compound	case	theory	remark	result
amorphous indium-gallium oxide (1:5 In:Ga)	10 O atoms (those within 4 Å of the defect) at interstitial H (charge -1; as H on metal; nearest metals Ga at 1.9 Å, In at 1.9 Å, Ga at 3.0 Å, Ga at 3.2 Å and Ga at 3.5 Å)	DFT-r2SCAN	not checked against measurements; a learned potential made the glass; usually not the lowest form at this charge; without the cell's charged background, about 0.2 eV higher per unit of positive charge	site-averaged initial-state O 1s CLBE shift relative to the same sites without the defect 0.12 eV
amorphous In-Ga-Zn oxide (In:Ga:Zn = 1:3:6)	84 O atoms, defect-free, quenched sample 8	DFT-r2SCAN	not checked against measurements; a learned potential made the glass	mean O 1s core-level binding-energy shift in the initial-state approximation for the 4 sites coordinated by 1 In and 2 Zn, referenced to the mean of all O sites -0.54 eV; mean O 1s core-level binding-energy shift in the initial-state approximation for the 7 sites coordinated by 1 In and 3 Zn, referenced to the mean of all O sites -0.08 eV; initial-state contribution to the oxygen 1s binding-energy shift, averaged over the 3 atoms bonded to 3 Zn and referenced to the average of all oxygen atoms -0.55 eV; initial-state contribution to the oxygen 1s binding-energy shift, averaged over the 6 atoms bonded to 4 Zn and referenced to the average of all oxygen atoms 0.12 eV